Simulation summary

We ran HSE on In$_{2}$SBr (space group C2/m) and found that its calculated minimum direct energy gap is 1.93 eV and its calculated SOC-corrected band gap is 1.77 eV.